DFT results

| compound | symmetry | system | observed | functional | result |
|---|---|---|---|---|---|
| KTaSb2O6 | Pmm2 | - | - | r²SCAN with the gap of HSE06, with independent particles | film's extinction coefficient k at 193 nm 1.20; film's refractive index n at 193 nm 2.34 |
| CaAl3(NO2)F12 | C2/m | - | - | HSE | calculated least direct gap 5.59 eV |
| half-Heusler titanium nickel tin | - | - | thermal conductivity = 7 W/(m K) (half-Heusler, 298 K, cast, total) | r²SCAN | lattice thermal conductivity in its best direction at 300 K by the Boltzmann equation in r2SCAN 17.70 W/(m K); mean lattice thermal conductivity with one isotope of each element at 300 K by the Boltzmann equation in r2SCAN 18.71 W/(m K); share of the heat-carrying phonons' scattering that is by four-phonon collisions at 300 K by the Boltzmann equation in r2SCAN 3.2 %; free path beyond which half of the heat is carried at 300 K by the Boltzmann equation in r2SCAN 102.9 nm; lattice thermal conductivity along a at 300 K by the Boltzmann equation in r2SCAN 17.70 W/(m K); lattice thermal conductivity along b at 300 K by the Boltzmann equation in r2SCAN 17.70 W/(m K) |
| Ca3Sc4O8 | R-3m | - | - | r²SCAN | shear modulus 94 GPa; Young's modulus 232 GPa |
| V11RuSi4 | I-42m | spin-orbit: if heavy | - | anisotropic Eliashberg theory in r²SCAN | superconducting temperature by anisotropic Eliashberg theory in r2SCAN, with any correction for spin-orbit coupling 14.6 K |
| NbMoSi4P8 | Pm | - | - | r²SCAN+D4 | shear modulus 38 GPa; Young's modulus 92 GPa |
| ordered HgTe0.5S0.5 | I-42d | - | - | r²SCAN | density 7.61 g/cm³; energy above competing phases 26 meV/atom; states at Fermi level 0.00 per eV per atom |
| ScZrCu2 | Fm-3m | - | - | r²SCAN, from the Fermi surface | mean plasma frequency 4.36 eV |